Computed values

## dissociation of adsorbed SiICH3 into SiCH3* and I* on Si-terminated NbSi2(10-12)
RPBE//rev-vdW-DF2 results
remark: not checked against measurements
ΔE of reaction with adsorbates at infinite separation: -0.98 eV

## the reaction cyclo[CH(O)CHCHCHCHCH]* → C6H6* + O* on Ir(111)
RPBE//rev-vdW-DF2 results
remark: not checked against measurements
ΔE of reaction with adsorbates at infinite separation: -0.44 eV

## bare (0001) face of ruthenium, reaction BuNH2 → C4H10N* + H* (by N-H scission; BuNH2 = butylamine), 1.01 nm² cell
optB88-vdW//r2SCAN+rVV10 results
remark: not checked against measurements
ΔE, separated reactants → adsorbed products: -1.71 eV

## reaction Rh(acac)3* → Rh(CH3C(O)CHC(CH2)O)(acac)2* + H* on Rh(111) precovered with 23.5 B per nm², 1.57 nm² cell, acac: acetylacetonate
r2SCAN+rVV10//rev-vdW-DF2 results
remark: this method puts whole depositions too far uphill; the surface itself rearranges; the layer rearranges into a higher form than its reference, and a lower one may exist; the layer has a lower arrangement that the search missed; the search may have missed a lower arrangement of the layer; the slab's lower magnetic state isn't used
ΔE of reaction with adsorbates at infinite separation: -3.06 eV